Calculated properties

[DFT-r2SCAN] As_Si at the coincidence interface of B20 CoSi(001) with O-terminated α-quartz SiO2(0001), substituting for Si 1.0 Å from the interface plane, one solute atom per 1.54 nm², matched at 8:7 surface cells, rotated by 0°, SiO2 strained by 2.9% and 1.8% (remark: not checked against measurements; an idealized interface, with no sites tried inside the SiO2; the partner has distorted; the host has moments that may be an artifact; the interface was relaxed in a higher electronic state): segregation energy from a substitutional site in bulk CoSi (negative if bound) = -0.75 eV
[DFT-r2SCAN] S substituting for Si at the coincidence interface of B20 CoSi(001) with Ta-terminated WC-type TaN(0001), substituting for Si 1.0 Å from the interface plane, one solute atom per 1.54 nm², matched at 8:21 surface cells, rotated by 0°, TaN strained by -0.5% and -1.5% (remark: not checked against measurements; an idealized interface, with no sites tried inside the TaN; the host has moments that may be an artifact; the interface was relaxed in a higher electronic state): segregation energy from a substitutional site in bulk CoSi (negative if bound) = -0.98 eV